DFT results

| Crystal | Space group | Method | Volume [Å3/atom] |
|---|---|---|---|
| monoclinic Y2ThNi2 | C2/m | DFT (r2SCAN) | 23.4 |
| trigonal Au2AlO2 | P-3m1 | DFT (r2SCAN) | 12.1 |
| rhombohedral Ce6BeO12 | R-3 | DFT (PBEsol) | 13.8 |
| tetragonal Zr15GeO32 | I-42m | DFT (r2SCAN) | 11.2 |
| orthorhombic ZrAgHg | Pnma | DFT (r2SCAN) | 20.2 |
| GaHfSe3 | R-3 | r²SCAN+rVV10 | 24.6 |
| YHfNi2 | Amm2 | DFT (r2SCAN) | 17.8 |
| monoclinic LiAgMgSnO4 | P2_1/c | r²SCAN+rVV10 | 11.4 |
| tetragonal Tl2La2Ti3O10 | I4/mmm | r²SCAN+U+rVV10 | 13.6 |
| orthorhombic MoOsB4 | Pmma | DFT (r2SCAN) | 9.2 |
| trigonal Be2HfZrTe2 | P-3m1 | r²SCAN+rVV10 | 18.1 |
| cubic CuSbF6 | Ia-3 | DFT (r2SCAN) | 12.5 |
| orthorhombic LiCdTeBr | Pmn2_1 | DFT (r2SCAN) | 31.3 |
| trigonal Bi3Al3W2Se13 | P312 | HSE06+D3 | 24.4 |
| monoclinic KBa3BiZn2Ge3O14 | P2_1 | DFT (r2SCAN) | 16.8 |
| rhombohedral Ga3P6N13 | R3m | DFT (r2SCAN) | 11.5 |
| tetragonal Sc2SnO2 | I4/mmm | r²SCAN+rVV10 | 16.9 |
| orthorhombic Ba3PdO4 | Pmmm | DFT (r2SCAN) | 18.5 |
| triclinic Mg10V2O13 | P-1 | DFT (r2SCAN) | 9.6 |
| orthorhombic ZnSiN2 | Pna21 | hybrid DFT (HSE06) | 10.3 |
| orthorhombic RbLiHfS3 | Cmcm | DFT (r2SCAN) | 22.9 |
| trigonal LaInSbN | P3m1 | hybrid DFT (HSE06) | 25.2 |
| monoclinic CuIr24O52 | C2/m | DFT (r2SCAN) | 11.2 |
| orthorhombic Al16Ti7MoO40 | Pmm2 | hybrid DFT (HSE06) | 10.2 |